Simulation summary

crystal	case	method	remark	infrared intensity I⊥ (per cell, field perpendicular to the surface plane) [km/mol]
Si(111), with one OH on each top Si atom	band of the symmetric Si-O stretch of O bonded to two Si (mixed with the symmetric Si-C stretch of CH3 bonded to Si; one mode per cell) at the reacting site after the step O-H* + SiMe3(NMe2) → O-SiMe3* + HNMe2, 1.2 nm² cell	PBEsol	not checked against measurements; an idealized termination; the product may have lower forms	0.0
amorphous Si3N4 with 4.3 F and 4.3 NH per nm²	band of the antisymmetric Si-N stretch of NH bonded to two Si (one mode per cell), lateral cell size 1.2 nm²	r2SCAN+rVV10	not checked against measurements; one small patch, and a learned potential made the glass	0.3
clean (110) surface of molybdenum	band of the symmetric Mo-C stretch of C bonded to three Mo, O and Ru (mixed with the antisymmetric Ru-C stretch of C bonded to three Mo, O and Ru; the lower in wavenumber of 2 such; one mode per cell) at the reacting site after the step Ru(dmbd)(CO)3 → Ru(dmbd)(CO)2* + CO* (dmbd = 2,3-dimethylbutadiene), lateral cell size 1.1 nm²	r2SCAN+rVV10	not checked against measurements; the product may have lower forms	1.9
clean (0001) surface of ruthenium	band of the in-plane vibration of H bonded to three Ru (the lower in wavenumber of 2 such; 2 modes per cell) at the reacting site after the step SiH2* → SiH* + H* (earlier: SiH4 dissociates at its bond to H, then the fragment gives H to the face), lateral cell size 1.0 nm²	PBEsol	not checked against measurements; one H had left the Si atom beforehand, which the equation doesn't show; the product may have lower forms	0.0
α-cristobalite SiO2(101) surface with 4.9 single silanol groups per nm²	band of the Si-O stretch of OH bonded to Hf and Si (one mode per cell) at the reacting site after the step Ta-O-H* + HfCl4 → Ta-O-HfCl3* + HCl (earlier: TaCl5 binds at O-H and loses Cl as HCl, then H2O replaces the grafted group's Cl with OH, releasing HCl (four times)), lateral cell size 1.6 nm²	r2SCAN+rVV10	not checked against measurements; the product may have lower forms	46
fully passivated Ge(100)-2×1 with one OH on each dimer atom along one side of the row and one H on each along the other	band of the bend of GeH bonded to three Ge (the higher in wavenumber of 2 such; one mode per cell) at the reacting site after the step O-H* + Hf(NMe2)4 → O-Hf(NMe2)3* + HNMe2, lateral cell size 1.3 nm²	PBEsol	not checked against measurements; another conformer than in r2SCAN+rVV10; the product may have lower forms	0.4
amorphous InGaZnO4 with 6.9 OH per nm²	band of the O-H stretch of hydrogen-bonded OH bonded to two Zn (one mode per cell) at the reacting site before the step O-AlCl2* + H2O → O-AlCl(OH)* + HCl (earlier: AlCl3 monomer binds at O-H and loses Cl as HCl), 1.2 nm² cell	rev-vdW-DF2	not checked against measurements; one small patch, and a learned potential made the glass	21
H/Si0.5Ge0.5(100)-(2×1) with two H per dimer (one on each atom)	band of the Si-H stretch of SiH bonded to three Ge (one mode per cell) at the reacting site before the step Si-H* + Hf(NEtMe)4 → Si-Hf(NEtMe)3* + HNEtMe, lateral cell size 1.2 nm²	rev-vdW-DF2	not checked against measurements; one random arrangement of the alloy	19
clean (111) surface of iridium	band of the up-and-down vibration of H bonded to three Ir (mixed with the in-plane vibration of H bonded to three Ir; one mode per cell) at the reacting site before the step SiH3* → SiH2* + H* (earlier: SiH4 dissociates at its bond to H), lateral cell size 1.0 nm²	rev-vdW-DF2	not checked against measurements; one H had left the Si atom beforehand, which the equation doesn't show	0.5
hydroxylated m-HfO2(-111) with 2.3 terminal and 2.3 bridging OH groups per nm²	band of the Hf-O stretch of OH bonded to Hf and Zr (one mode per cell) at the reacting site after the step O-H* + ZrCl4 → O-ZrCl3* + HCl, lateral cell size 1.3 nm²	PBEsol	not checked against measurements; the product may have lower forms; less sure, as it couples to atoms that were held	3.9
clean (111) surface of aluminum	band of the Al-Cl stretch of Cl bonded to Al and Mo (mixed with the antisymmetric Mo-Cl stretch of Cl bonded to Al and Mo; Al-Mo stretch of Mo bonded to four Al and four Cl; 3 modes per cell) at the reacting site before the step MoCl4* → MoCl3* + Cl* (earlier: MoCl5 dissociates at its bond to Cl), lateral cell size 1.1 nm²	rev-vdW-DF2	not checked against measurements	11
AlN(10-10) with OH and H coadsorbed one per site on all first-layer Al and N atoms respectively	band of the Al-O stretch of OH bonded to Al (2 modes per cell) at the reacting site after the step O-H* + MoO2Cl2 → O-MoO2Cl* + HCl, lateral cell size 0.9 nm²	rev-vdW-DF2	not checked against measurements; the product may have lower forms	52
a-Al2O3 with 7.2 surface OH sites per nm²	band of the O-H stretch of hydrogen-bonded OH bonded to two Al (the higher in wavenumber of 2 such; one mode per cell), lateral cell size 1.1 nm²	rev-vdW-DF2	not checked against measurements; one small patch, and a learned potential made the glass	75